DFT (PBEsol) gives N substituting for P in Al2PAs [P-4m2] (1 in 8) (remark: doubtful) a substitution energy E_sub of -0.23 eV.